Simulation summary

ωB97X-D3(BJ) gives gaseous CF2BrCF2Br⁺ (doublet, cation of: 1,2-dibromotetrafluoroethane) a Hirshfeld charge on each Br atom of 0.34 e, a Hirshfeld charge on each C atom of 0.16 e, a Hirshfeld charge on each F atom of 0.00 e, a Hirshfeld spin population on each Br atom of 0.50, a Hirshfeld spin population on each C atom of 0.01 and a Hirshfeld spin population on each F atom of 0.00.